Computed values

compound; case; theory; remark; C_Q(¹⁷O) [MHz]
amorphous InGaZnO4 (cooled at 3 K/ps); "O atom (bonded to 1 In and 2 Ga; 2.71 Å from the defect) at interstitial H (charge -1; as H on metal; nearest metals In at 1.8 Å, Ga at 2.1 Å, Ga at 2.6 Å, Ga at 2.8 Å and Ga at 2.8 Å)"; LAK on r²SCAN geometries; "such values missed their lab check; a learned potential made the glass; usually not the lowest form at this charge; includes a lasting rearrangement of the glass"; 4.99